Calculated properties

Task: estimate the r2SCAN+rVV10 result for the etch step H2O2(g) → H2O (near the surface, with no covalent bond to it) + O (on the site's own Si and its neighbour Si), with the surface's Si-Si (the named bond) parted (the first reaction of H2O2 near the Si-Si chain bond of (*Si)(*SiH)2SiH) on Si(110), with one H on each top Si atom (1.25 nm² cell).
Answer: TS bond distance of the O–O bond cleaved in the reaction 1.77 Å and lower bound for the imaginary wavenumber at the transition state 518 cm⁻¹